Simulation summary

| crystal | symmetry | case | method | result |
|---|---|---|---|---|
| In2CS(11-20) surface | P3m1 | film thickness 5.7 Å | GGA-PBEsol | conduction band minimum below the vacuum level 4.6 eV |
| ordered Ge0.9Si0.1 | R3m | neutral vacant germanium site (site 1 of 9), 30 atoms/cell | GGA-PBEsol | computed HOMO-LUMO energy gap ΔE_HL 0.000 eV |
| Ti6CN5 | Cmmm | - | GGA-PBE | lowest zone-centre optic mode frequency (negative when imaginary) 223.4 cm-1 |
| ordered Hf0.25Zr0.75O2 | Amm2 | neutral vacant oxygen site (site 2 of 6), 24-atom simulation cell, with respect to the elemental phases | r²SCAN | defect formation enthalpy ΔH_f 6.4 eV |
| CSi3 | P3m1 | arsenic incorporated on the silicon sublattice (site 6 of 6), 1 in every 24 substituted | GGA-PBE | substitutional energy 0.5 eV |
| InGaAl2AsSb3 | Pm | - | PET-OMAD-S (machine-learned potential) | shear modulus (VRH average) 24.41 GPa; polycrystalline Young's modulus (Hill) 62.95 GPa; maximum zone-centre phonon frequency ω_max of the modelled cell 315.8 cm-1; ΔH_mix relative to Ga2Al2AsSb3 (Pm) and In2Al2AsSb3 (Pm) 3.656 meV/atom; Poisson's ratio (Voigt–Reuss–Hill average) 0.289; Vickers hardness predicted by an empirical model 3.687 GPa |
| ordered Hf0.75Zr0.25S2 | P2/m | 2D sheet, layer number N = 1 | PET-OMat-S+D3(BJ) (machine-learned potential) | cleavage energy E_cl 0.4 J/m2 |
| TiMoWSnS8 | P-1 | - | r²SCAN | average distance from W to its 6 nearest neighbors 2.411 Å |